Relaxed structures from a DFT study of Ga on In's site at the In core of the 30° Shockley partial in InP (F-43m)

They can include metastable forms and reference structures, such as a clean host or a free molecule. Learned potentials proposed many of the starting structures, and made any amorphous part.

The defect in the dipole's cell (GaIn287P288), relaxed in r2SCAN:
576
Lattice="22.3452 -20.4671 0.9988 21.172 20.4671 -0.9253 0 0 16.707" pbc="T T T"
P 13.005 9.795 -0.401
P 27.511 9.781 -0.251
In 15.432 10.644 -0.276
In 29.911 10.633 -0.342
P 15.461 13.209 -0.257
P 17.896 6.39 -0.223
P 25.14 6.378 -0.189
In 20.315 7.229 -0.186
In 27.545 7.226 -0.247
P 20.285 9.785 -0.205
In 22.698 10.63 -0.198
P 22.7 13.187 -0.161
In 17.888 14.05 -0.175
In 25.106 14.036 -0.195
P 22.814 2.971 -0.102
In 17.973 3.839 -0.149
In 25.22 3.823 -0.126
P 17.959 16.609 -0.085
P 25.132 16.592 -0.113
In 20.384 17.475 -0.06
In 15.861 0.445 0.041
In 22.933 0.417 0.022
P 13.523 -0.478 0.145
P 18.291 -3.835 0.21
In 20.699 -2.984 0.174
In 28.003 -2.961 0.249
In 13.548 -3.035 0.298
P 30.526 -7.226 0.399
P 32.978 -3.751 0.396
In 11.176 -6.571 0.488
In 32.949 -6.331 0.495
P 11.227 -4.054 0.499
P 8.738 -7.29 0.623
In 6.348 -3.006 0.742
In 35.416 -2.905 0.845
P 6.398 -0.442 0.875
In 4.066 0.473 0.993
P 42.936 -0.431 1.09
P 35.571 -0.365 1.245
In 40.533 0.429 1.15
P 4.408 3.008 1.248
In 6.86 3.837 1.309
P 6.921 6.393 1.425
In 35.873 3.892 1.501
P 9.977 -0.637 1.637
P 33.444 3.164 1.591
P 35.962 6.439 1.564
In 9.359 7.21 1.622
P 11.893 2.925 1.723
In 31.148 7.263 1.695
P 31.133 9.813 1.724
In 11.796 10.673 1.671
In 14.304 3.83 1.85
P 14.244 6.387 1.769
P 28.757 6.392 1.834
P 16.653 9.792 1.821
In 26.312 10.627 1.847
In 28.854 3.837 1.89
P 21.526 6.379 1.911
In 16.669 7.234 1.854
In 23.938 7.225 1.902
P 23.903 9.782 1.889
In 19.074 10.636 1.881
P 19.092 13.194 1.914
P 26.305 13.184 1.881
In 21.506 14.048 1.935
P 31.274 -0.444 2.001
P 19.189 2.979 1.961
P 26.449 2.979 1.955
In 21.604 3.824 1.979
P 21.567 16.606 2.023
In 23.977 17.471 2
P 24.151 -0.44 2.113
In 12.245 0.413 2.147
In 19.351 0.429 2.142
In 26.541 0.425 2.08
In 21.927 -16.617 2.25
P 16.949 -0.424 2.191
P 19.518 -17.48 2.296
P 22 -14.058 2.337
In 24.416 -13.208 2.344
In 21.991 -6.39 2.344
P 21.925 -3.835 2.268
In 17.102 -2.979 2.303
In 24.339 -2.99 2.277
In 17.193 -13.19 2.4
P 17.196 -10.637 2.43
P 24.442 -10.648 2.376
In 19.604 -9.792 2.379
In 26.863 -9.803 2.421
P 19.579 -7.236 2.362
P 26.854 -7.243 2.39
P 14.708 -3.848 2.412
P 29.23 -3.832 2.367
In 31.648 -2.945 2.412
In 33.492 0.721 2.428
In 14.75 -6.406 2.451
In 29.276 -6.391 2.467
In 9.963 -3.103 2.481
P 31.727 -10.682 2.567
In 12.372 -9.825 2.571
P 12.355 -7.274 2.613
P 34.164 -7.219 2.609
In 7.534 -6.44 2.72
In 36.596 -6.388 2.824
P 7.56 -3.886 2.78
In 7.825 0.431 2.808
P 36.654 -3.827 2.911
In 39.1 -3 3.011
P 2.976 -0.436 3.095
In 0.588 0.44 3.143
P 39.345 -0.449 3.225
In 36.946 0.384 3.322
P 8.134 2.932 3.382
P 37.057 2.967 3.55
P 10.584 6.313 3.733
In 34.77 7.266 3.675
In 10.592 3.729 3.75
In 32.37 3.995 3.778
P 32.338 6.524 3.799
In 13 7.217 3.84
P 13.005 9.79 3.779
In 29.93 10.646 3.829
In 27.56 7.232 3.932
P 27.526 9.79 3.925
In 15.431 10.638 3.901
P 15.458 13.2 3.919
P 15.529 2.974 3.975
P 30.033 2.96 3.969
In 17.957 3.822 4.033
In 25.243 3.823 4.048
P 17.888 6.38 3.955
P 25.154 6.379 3.987
In 20.308 7.227 3.993
P 20.285 9.786 3.973
In 22.7 10.637 3.98
P 22.713 13.198 4.015
In 17.882 14.042 4.005
In 25.123 14.054 3.982
In 30.067 0.373 4.093
P 22.833 2.975 4.072
P 17.95 16.599 4.097
P 25.188 16.617 4.063
In 20.368 17.467 4.12
P 27.684 -0.456 4.197
P 20.586 -0.432 4.218
In 15.662 0.429 4.241
In 22.981 0.423 4.208
P 23.127 -17.47 4.334
In 25.547 -16.608 4.342
In 18.285 -16.626 4.385
P 25.626 -14.052 4.436
In 20.788 -13.208 4.431
P 23.202 -7.242 4.44
P 18.318 -3.837 4.385
P 25.557 -3.847 4.384
In 20.72 -2.985 4.352
In 27.976 -2.993 4.43
P 13.222 -0.433 4.373
P 18.38 -14.063 4.474
In 28.051 -13.205 4.504
P 20.807 -10.648 4.465
P 28.089 -10.643 4.521
In 15.999 -9.797 4.532
In 23.222 -9.8 4.461
P 15.974 -7.245 4.523
In 18.377 -6.391 4.454
In 25.622 -6.402 4.468
P 32.991 -3.728 4.549
In 13.476 -2.985 4.479
P 13.601 -10.656 4.627
In 30.517 -9.791 4.634
P 30.531 -7.218 4.574
In 11.114 -6.36 4.674
In 32.952 -6.31 4.666
P 11.058 -3.768 4.692
P 8.735 -7.265 4.796
In 6.433 -2.999 4.911
In 35.455 -2.954 5.014
P 6.733 -0.438 5
In 4.286 0.43 5.138
P 42.9 -0.441 5.274
In 40.518 0.439 5.333
In 33.551 0.683 5.297
P 4.44 2.985 5.414
P 35.824 -0.453 5.468
In 6.879 3.82 5.467
P 6.931 6.382 5.588
In 35.94 3.881 5.684
P 35.976 6.437 5.747
In 9.362 7.211 5.79
In 11.792 10.682 5.845
P 11.842 2.89 5.93
P 33.53 3.167 5.873
In 31.136 7.299 5.91
P 31.128 9.843 5.917
In 14.276 3.799 6.039
P 14.23 6.364 5.951
P 28.762 6.379 6.012
In 16.658 7.222 6.031
P 16.647 9.784 6
In 26.313 10.622 6.021
P 19.197 2.981 6.133
P 26.439 2.973 6.148
In 21.612 3.825 6.15
In 28.847 3.814 6.062
P 21.529 6.38 6.084
In 23.941 7.222 6.075
P 23.904 9.778 6.063
In 19.07 10.633 6.059
P 19.09 13.193 6.094
P 26.299 13.177 6.061
In 21.506 14.049 6.109
P 31.375 -0.392 6.165
P 21.568 16.609 6.195
In 23.979 17.482 6.161
P 16.97 -0.431 6.288
P 24.163 -0.439 6.32
In 19.365 0.43 6.277
In 26.559 0.42 6.304
In 21.909 -16.612 6.423
P 19.497 -17.471 6.461
P 21.997 -14.054 6.513
In 24.411 -13.197 6.521
P 19.581 -7.233 6.547
In 21.993 -6.39 6.526
P 14.71 -3.852 6.539
P 21.925 -3.834 6.455
P 29.255 -3.813 6.537
In 17.103 -2.984 6.46
In 24.338 -2.99 6.46
In 17.201 -13.187 6.578
P 17.202 -10.632 6.615
P 24.443 -10.639 6.551
In 19.61 -9.789 6.56
In 26.866 -9.794 6.601
P 26.862 -7.235 6.566
In 14.758 -6.407 6.609
In 29.286 -6.373 6.641
In 31.68 -2.904 6.573
In 12.104 0.405 6.568
P 31.727 -10.681 6.74
In 12.374 -9.821 6.705
P 12.36 -7.272 6.701
P 34.159 -7.211 6.785
In 7.53 -6.457 6.908
In 9.927 -3.102 6.92
In 36.599 -6.407 7.007
P 7.529 -3.908 7
P 36.663 -3.855 7.1
In 39.102 -3.002 7.197
P 2.997 -0.422 7.192
In 7.68 0.448 7.233
In 0.598 0.441 7.28
P 39.398 -0.458 7.428
In 37.019 0.393 7.576
P 8.089 2.968 7.583
P 9.931 -0.627 7.745
P 37.097 2.973 7.757
In 34.766 7.298 7.841
In 10.56 3.749 7.946
P 10.574 6.327 7.911
In 32.404 3.948 8.048
P 32.354 6.492 7.977
In 12.995 7.222 8.015
P 13.004 9.795 7.952
In 29.912 10.637 8.023
P 15.56 2.98 8.148
P 17.896 6.393 8.131
In 27.555 7.219 8.105
P 20.285 9.786 8.15
P 27.515 9.776 8.102
In 15.433 10.638 8.082
P 15.461 13.2 8.107
P 30.042 2.982 8.156
In 17.975 3.841 8.204
In 25.226 3.819 8.229
P 25.147 6.375 8.166
In 20.316 7.23 8.167
In 22.699 10.631 8.155
P 22.699 13.188 8.192
In 17.886 14.049 8.187
In 25.106 14.037 8.158
P 25.13 16.593 8.241
In 30.238 0.416 8.34
P 22.818 2.971 8.253
P 17.956 16.607 8.286
In 20.381 17.475 8.301
P 20.54 -0.426 8.402
P 27.814 -0.43 8.378
In 15.86 0.447 8.394
In 22.947 0.417 8.39
P 23.124 -17.469 8.5
In 25.55 -16.612 8.501
In 20.704 -2.979 8.53
P 13.522 -0.476 8.498
In 18.312 -16.622 8.578
P 25.628 -14.054 8.602
In 20.797 -13.203 8.611
P 20.818 -10.644 8.643
In 23.231 -9.794 8.64
P 23.216 -7.237 8.617
In 18.365 -6.383 8.633
In 25.634 -6.39 8.643
P 18.296 -3.826 8.565
P 25.577 -3.835 8.559
In 27.996 -2.977 8.599
P 18.393 -14.06 8.652
In 28.057 -13.217 8.671
P 28.091 -10.651 8.695
In 15.988 -9.785 8.707
P 15.957 -7.229 8.704
P 30.532 -7.219 8.748
P 32.984 -3.712 8.73
In 13.549 -3.032 8.652
P 13.578 -10.614 8.802
In 30.517 -9.793 8.809
In 11.177 -6.567 8.843
In 32.947 -6.293 8.84
In 33.533 0.648 8.843
P 11.227 -4.05 8.852
P 8.739 -7.286 8.98
In 6.348 -3.009 9.095
In 35.455 -2.944 9.179
P 6.393 -0.443 9.229
In 4.059 0.471 9.349
P 42.955 -0.433 9.463
In 40.555 0.427 9.541
P 35.769 -0.445 9.611
P 4.404 3.007 9.6
In 6.856 3.837 9.661
In 35.907 3.901 9.85
P 6.92 6.394 9.778
P 35.977 6.45 9.904
P 9.975 -0.637 9.989
In 9.358 7.211 9.975
In 11.792 10.68 10.02
P 11.893 2.925 10.075
P 33.57 3.014 10.088
P 14.244 6.388 10.121
In 31.152 7.285 10.083
P 31.133 9.831 10.1
In 14.304 3.831 10.202
In 28.833 3.83 10.23
P 28.765 6.391 10.189
In 16.669 7.234 10.209
P 16.653 9.792 10.181
P 23.905 9.781 10.241
In 19.074 10.636 10.237
In 26.314 10.627 10.198
P 26.306 13.184 10.232
P 19.19 2.981 10.315
P 26.435 2.97 10.322
In 21.607 3.825 10.333
P 21.526 6.38 10.263
In 23.939 7.224 10.252
P 19.092 13.194 10.274
In 21.506 14.048 10.29
P 31.551 -0.338 10.441
In 26.587 0.415 10.446
P 21.566 16.606 10.382
In 23.977 17.471 10.356
P 16.947 -0.422 10.544
P 24.184 -0.436 10.476
In 12.243 0.413 10.501
In 19.349 0.431 10.494
In 21.924 -16.616 10.606
P 21.931 -3.831 10.622
In 24.346 -2.987 10.631
P 19.514 -17.477 10.656
P 22.003 -14.057 10.692
In 17.205 -13.184 10.747
In 24.419 -13.205 10.698
P 24.446 -10.645 10.73
In 19.612 -9.786 10.732
P 19.585 -7.231 10.716
P 26.864 -7.236 10.743
In 21.997 -6.386 10.698
P 29.256 -3.815 10.709
In 17.103 -2.976 10.658
In 31.66 -2.857 10.742
P 17.205 -10.63 10.782
In 26.867 -9.796 10.774
In 14.752 -6.401 10.806
In 29.287 -6.374 10.814
P 14.709 -3.844 10.767
In 9.963 -3.103 10.835
P 31.725 -10.68 10.919
In 12.376 -9.817 10.925
P 12.357 -7.266 10.968
P 34.159 -7.211 10.954
In 7.536 -6.441 11.078
P 7.56 -3.888 11.135
In 36.593 -6.395 11.188
In 7.824 0.432 11.159
P 36.648 -3.835 11.282
In 39.085 -2.984 11.373
P 2.977 -0.436 11.458
In 0.589 0.44 11.517
P 39.321 -0.431 11.61
In 36.929 0.47 11.676
P 8.134 2.933 11.733
P 37.074 3.021 11.938
In 34.768 7.26 12.008
In 10.592 3.73 12.103
In 32.387 3.907 12.146
P 10.584 6.314 12.086
P 13.004 9.793 12.129
P 32.356 6.457 12.157
In 13 7.219 12.192
In 29.931 10.645 12.203
P 15.527 2.974 12.328
P 30.02 2.991 12.333
P 17.887 6.379 12.31
P 25.152 6.382 12.34
In 20.308 7.226 12.345
In 27.556 7.238 12.276
P 20.286 9.784 12.326
P 27.525 9.794 12.279
In 15.43 10.642 12.26
In 22.701 10.636 12.331
P 15.455 13.206 12.286
In 25.125 14.053 12.335
In 30.172 0.431 12.413
P 22.831 2.976 12.429
In 17.956 3.822 12.386
In 25.238 3.826 12.407
P 22.715 13.196 12.368
In 17.88 14.05 12.361
P 25.191 16.616 12.416
P 17.942 16.609 12.455
In 20.365 17.467 12.478
P 20.584 -0.432 12.568
P 27.778 -0.435 12.563
In 15.659 0.429 12.594
In 22.98 0.423 12.551
P 23.128 -17.469 12.69
In 25.548 -16.608 12.696
P 18.319 -3.837 12.739
P 25.576 -3.834 12.738
In 20.722 -2.985 12.706
P 13.22 -0.434 12.726
In 18.314 -16.612 12.759
P 18.388 -14.051 12.829
P 25.626 -14.051 12.791
In 20.797 -13.2 12.786
P 20.813 -10.64 12.82
In 23.228 -9.792 12.814
P 23.211 -7.234 12.794
In 18.377 -6.392 12.807
In 25.632 -6.391 12.819
In 13.475 -2.985 12.834
In 27.998 -2.981 12.767
In 28.051 -13.205 12.858
P 28.088 -10.642 12.875
In 15.998 -9.8 12.881
P 15.974 -7.247 12.876
P 30.526 -7.219 12.926
P 32.96 -3.737 12.895
P 13.599 -10.662 12.978
In 30.515 -9.792 12.987
In 11.114 -6.362 13.03
In 32.947 -6.319 13.015
P 11.058 -3.769 13.046
P 8.735 -7.266 13.16
In 6.435 -2.998 13.264
In 35.399 -2.974 13.357
P 6.739 -0.437 13.354
In 4.294 0.431 13.493
P 42.884 -0.44 13.646
In 40.498 0.438 13.711
P 35.686 -0.415 13.759
P 4.444 2.986 13.767
In 6.883 3.821 13.819
P 6.932 6.383 13.941
In 35.932 3.917 14.063
P 35.964 6.457 14.099
In 9.363 7.211 14.143
In 11.795 10.679 14.197
In 33.527 0.717 14.25
P 11.842 2.89 14.283
P 14.23 6.364 14.303
In 31.155 7.247 14.265
P 31.136 9.801 14.278
P 33.485 3.206 14.376
In 14.275 3.8 14.392
In 28.843 3.85 14.42
P 21.526 6.379 14.437
P 28.753 6.402 14.364
In 16.658 7.221 14.385
In 23.937 7.224 14.426
P 16.649 9.782 14.354
P 23.901 9.78 14.416
In 19.071 10.632 14.411
In 26.309 10.623 14.374
P 19.094 13.192 14.443
P 26.299 13.177 14.415
P 19.193 2.978 14.486
P 26.446 2.98 14.506
In 21.606 3.824 14.503
In 21.509 14.047 14.461
P 21.574 16.606 14.546
In 23.984 17.48 14.513
P 16.965 -0.435 14.639
P 31.363 -0.435 14.588
In 19.359 0.428 14.626
In 26.554 0.426 14.626
P 24.16 -0.437 14.661
P 19.514 -17.472 14.83
In 21.924 -16.609 14.784
P 21.929 -3.833 14.808
In 17.099 -2.988 14.813
In 24.343 -2.987 14.81
P 21.999 -14.051 14.869
In 17.202 -13.186 14.931
In 24.413 -13.194 14.876
P 24.444 -10.636 14.906
In 19.607 -9.789 14.914
P 19.581 -7.233 14.901
P 26.862 -7.232 14.921
In 21.994 -6.388 14.879
P 14.708 -3.859 14.893
P 29.25 -3.813 14.894
In 12.105 0.406 14.923
P 17.198 -10.633 14.969
In 26.867 -9.793 14.955
In 14.755 -6.415 14.963
In 29.286 -6.378 14.997
In 31.688 -2.974 14.958
P 31.728 -10.68 15.093
In 12.372 -9.834 15.059
P 12.358 -7.284 15.056
P 34.158 -7.213 15.134
In 7.528 -6.452 15.264
In 9.927 -3.102 15.275
In 36.588 -6.379 15.363
P 7.529 -3.904 15.355
P 36.631 -3.811 15.46
In 39.082 -2.993 15.548
P 3.004 -0.424 15.546
In 0.607 0.44 15.632
In 7.685 0.45 15.586
P 39.276 -0.436 15.781
In 36.889 0.459 15.919
P 8.091 2.969 15.936
P 9.935 -0.628 16.1
P 37.093 3.01 16.119
In 34.732 7.251 16.206
In 10.562 3.75 16.299
P 10.575 6.328 16.265
P 32.342 6.327 16.327
Ga 32.335 3.941 16.379
In 12.997 7.222 16.369
P 15.558 2.979 16.502
P 30.126 3.066 16.492
In 30.156 0.504 16.637
P 20.529 -0.432 16.749
P 27.777 -0.41 16.717
P 23.136 -17.471 16.857
In 18.327 -16.612 16.933
In 25.559 -16.61 16.855
P 25.582 -3.825 16.913
P 18.387 -14.053 17.009
P 25.63 -14.054 16.956
In 20.796 -13.2 16.965
In 28.059 -13.219 17.025
P 28.09 -10.653 17.049
P 20.816 -10.641 16.997
In 23.23 -9.791 16.994
P 23.216 -7.233 16.971
In 18.356 -6.393 16.986
In 25.635 -6.384 16.998
In 15.969 -9.808 17.062
P 15.947 -7.248 17.057
P 13.557 -10.655 17.158
In 30.516 -9.8 17.163
